{"compound": "BiAsS3", "space_group": "Pnma", "system": "(001) surface, 13.0 Å film", "method": "HISS", "electron affinity (EA) [eV]": 4.35}
{"compound": "(110)-oriented CaO8V3 surface", "space_group": "C2/m", "system": "4.7-Å-thick slab", "method": "DFT-r2SCAN", "electron affinity (EA) [eV]": 5.53}
{"compound": "AsGeSe", "space_group": "C2/m", "system": "two-dimensional crystal, N = 2 layers", "method": "r2SCAN+D3(BJ)-ATM", "electron affinity (EA) [eV]": 4.14}
{"compound": "(100)-oriented HgS2Zr surface", "space_group": "C2/c", "system": "6.2-Å-thick slab", "method": "rMGGAC", "electron affinity (EA) [eV]": 4.41}
{"compound": "(11-20)-oriented ordered Hg0.5Zn0.5S surface", "space_group": "R3m", "system": "5.9-Å-thick slab", "method": "mBEEF", "electron affinity (EA) [eV]": 4.34}
{"compound": "(100)-oriented Se3Sn surface", "space_group": "P21/m", "system": "16.8-Å-thick slab", "method": "DFT-r2SCAN", "electron affinity (EA) [eV]": 4.48}
{"compound": "(11-20)-oriented AsIn4N3 surface", "space_group": "P3m1", "system": "5.5-Å-thick slab", "method": "PBEsol+D3(BJ)", "electron affinity (EA) [eV]": 4.71}
{"compound": "ordered WS1.5Te0.5", "space_group": "C2/m", "system": "two-dimensional crystal, N = 2 layers", "method": "HSE12s", "electron affinity (EA) [eV]": 3.29}
{"compound": "LiGdO2", "space_group": "Pnma", "system": "(001) surface, 7.9 Å film", "method": "HSEsol", "electron affinity (EA) [eV]": 2.04}
{"compound": "(001)-oriented O6SrV2 surface", "space_group": "C2/c", "system": "8.4-Å-thick slab", "method": "DFT-HSE06", "electron affinity (EA) [eV]": 3.38}
{"compound": "MgZn2S3", "space_group": "Imm2", "system": "(010) surface, 5.8 Å film", "method": "DFT-r2SCAN", "electron affinity (EA) [eV]": 3.61}
{"compound": "(001)-oriented RbSe2Ti surface", "space_group": "C2/c", "system": "11.0-Å-thick slab", "method": "DFT (LDA)", "electron affinity (EA) [eV]": 3.84}
{"compound": "(010)-oriented HgO3Zn2 surface", "space_group": "Fdd2", "system": "5.1-Å-thick slab", "method": "r2SCAN+SOC", "electron affinity (EA) [eV]": 3.87}
{"compound": "(010)-oriented ordered Cs0.2Rb0.8F surface", "space_group": "C2/m", "system": "4.0-Å-thick slab", "method": "DFT-r2SCAN", "electron affinity (EA) [eV]": 0.43}
{"compound": "Ga2AlP2Sb", "space_group": "Imm2", "system": "(010) surface, 12.0 Å film", "method": "DFT-HSE06", "electron affinity (EA) [eV]": 4.12}
{"compound": "HfS4Sn", "space_group": "C2/c", "system": "two-dimensional crystal, N = 2 layers", "method": "r2SCAN+rVV10", "electron affinity (EA) [eV]": 5.65}